With PET-MAD-S 1.6 (machine-learned potential), we obtain for the (111) surface of rubidium hexabromoantimonate(IV) [Fm-3m] (film thickness 6.1 Å) an E_surf of 0.1 J/m2.
Calculations on Ta5TiC6 [Cmmm] with GGA-PBEsol yield a length of lattice vector a of 4.426 Å, a cell length b of 13.25 Å and a c lattice constant of 4.428 Å.
With r²SCAN, we obtain for diamond-cubic germanium [Fd-3m] a bulk modulus B of 71 GPa. Measurements on it find a bulk modulus of 74.9 GPa (298 K).
With GGA-PBEsol, we obtain for a neutral Sb vacancy (next to 6 Au and 3 Cu) in AuCuSb [Pmm2] (24-atom cell) an electronic DOS in a window of about ±0.4 eV centered on the Fermi energy of 0.326 states/eV per atom.